excess Mo atom in borophosphosilicate glass with B/Si = 3/14 and P/Si = 2/14, defect charge 0, ensemble average over cells; DD-PBE0 on r²SCAN geometries (remark: not checked against measurements; the glass is a bond-switching model; an electronic state is unsure; a lower path may be missing); energy barrier to migrate 10 Å from the most stable site: 4.12 eV
additional silver atom in the amorphous La2Si2O7 matrix, defect charge +1, ensemble average over cells; HSE06 on r²SCAN geometries (remark: not checked against measurements; a learned potential made the glass); energy barrier to migrate 10 Å from the most stable site: 1.75 eV
an extra Rh atom in amorphous Na2Si2O5, charge 0, mean over cells; DD-PBE0 on r²SCAN geometries (remark: not checked against measurements; a learned potential made the glass); energy barrier to migrate 10 Å from the most stable site: 1.54 eV
additional cobalt atom in the amorphous Nb2O5 matrix, defect charge 0, ensemble average over cells; PBEsol on r²SCAN geometries (remark: not checked against measurements; a learned potential made the glass; charge or spin leaves the guest in some cells; an electronic state is unsure); energy barrier to migrate 10 Å from the most stable site: 1.39 eV